Formula, System, Method, Remark, Result
uncovered GaN(10-10), "band of the rock of CH3 bonded to Si (the highest in wavenumber of 3 such; 3 modes per cell) at the reacting site after the step SiMe3(NMe2) → SiMe3* + NMe2*, supercell cross-section 1.0 nm²", r²SCAN+rVV10, not checked against measurements; the product may have lower forms, per-cell infrared absorption intensity for light polarized normal to the surface 55 km/mol
ZnO (zinc monoxide), "substitutional N impurity at the O site next to a vacant O site (N_O–Va_O), charge +1, Cs symmetry, local vibrational mode: the 3rd highest of 3 found about its light atoms, mostly of atoms other than the defect's N, in a phonon gap", RPBE at r²SCAN's lattice, "its lab check passed, but had no case like this", ω_harm 276 cm^-1